Formula & Symmetry & Functional & Result \\
\hline
Ca6InN5 & P63/mcm & HSE & calculated minimum vertical gap between the valence and conduction bands 1.52 eV; calculated band gap with SOC 1.51 eV \\
PdSc3O6 & R-3 & r2SCAN shifted to the HSE06 gap & long-wavelength refractive index 2.22; electronic dielectric constant 4.93; refractive index n (λ = 589 nm) 2.36; optical anisotropy Δn in the long-wavelength limit 0.055; Δn(589 nm) 0.036; direct absorption edge (α = 1 μm⁻¹) 2.50 eV \\
AgMg(SO4)2 & P-1 & r²SCAN & calculated bandgap 0.33 eV \\
SrZnPH & P4/nmm & r²SCAN & calculated minimum vertical gap between the valence and conduction bands 1.11 eV \\